According to r²SCAN+rVV10, Ga-site Na in GaAlSb₂ [P4̄m2] (alloy with ordered site occupancies) has a Q_Bader(Na), q = -1 of 0.77 e and a Q_Bader(Na), q = -2 of 0.77 e.
At the DFT-r2SCAN level, a Na interstitial in MgZn₇Se₈ [F4̄3m] (alloy with ordered site occupancies) shows a Q_Bader(Na), q = +1 of 0.82 e.